DFT results

Within r2SCAN+rVV10, a neutral vacant H site (4-fold site) in tetragonal FrNaH2 [P4/nmm] (32-atom supercell) is found to have a total magnetic moment per cell of 1 μB and a largest on-site spin moment of 0.016 μB.
Within r2SCAN, a nanosheet of HfZrS2Se2 is found to have an a of 3.736 Å, a cell length b of 6.454 Å and a thickness d from the bottommost to the topmost atom of 3.172 Å.
Within PBEsol, orthorhombic ScMo2AlIn3 [Fmm2] is found to have a compression modulus of 128 GPa.
tetragonal Co3NiAg2Al6 [I4mm] was studied in MACE-MPA-0 (machine-learned potential), where its S-wave velocity of the polycrystalline material equals 2.938 km s⁻¹ and its elastic-constant Debye temperature TD equals 415.5 K.
A (010) slab of IrTe5 (approximately 8 Å thick) was studied in v2-sregTM, where its calculated energy gap equals 0.0 eV.
Within HSE06, the (100) surface of VPt4Pd2 [C2/m] (8.6 Å film) is found to have a density of states within about 0.2 eV of the Fermi energy of 0.683 states/eV per atom.
A Te atom occupying a Sn lattice site in cubic antiperovskite Ca3SnO (1 in every 7 substituted) was studied in r2SCAN, where its a equals 4.814 Å, its average bond length at the dopant site (12 nearest neighbors) equals 3.469 Å and its change in cell volume per atom equals -0.177 %.
tetragonal WRh2 [I41/amd] was studied in r2SCAN+SOC, where its density of states within about 0.4 eV of the Fermi energy equals 0.728 states/eV per atom.
orthorhombic Al2B3N5 [Imm2] was studied in r2SCAN+rVV10, where its calculated widest DOS gap near the Fermi level EF equals 3.702 eV and its calculated gap between the highest occupied and lowest unoccupied levels equals 3.702 eV.
The (001) surface of orthorhombic Pb2CdS3 [Cmcm] (11.7 Å thin film) was studied in r2SCAN, where its ionization potential (IP) equals 4.7 eV.
monoclinic ordered Hf0.75Zr0.25O2 [Pm] was studied in r2SCAN, where its cell volume per atom equals 10 Å^3/atom.
hexagonal Y3CuGa2Al3 [P-62m] was studied in r2SCAN, where its a equals 6.947 Å, its cell length c equals 4.252 Å, its crystallographic density Dx equals 5.145 g/cc, its mean NN distance equals 2.747 Å and its shortest interatomic distance equals 2.677 Å.
K2PdNiH6 [P-3m1] was studied in r2SCAN+rVV10, where its density of states within about 0.4 eV of the Fermi energy equals 0.096 states/eV per atom.
Within PBEsol+D3, a nanosheet of monoclinic BiInTe3 [P21/m] (2-layer slab) is found to have an ionization potential (IP) of 4.9 eV.
Within sX-LDA, triclinic RuAsTe [P-1] is found to have a calculated widest DOS gap near the Fermi level EF of 1.476 eV and a calculated gap between the highest occupied and lowest unoccupied levels of 1.476 eV.
Within r2SCAN, orthorhombic Zr2PtPdAl2 [Amm2] is found to have a cell volume per atom of 17 Å^3/atom.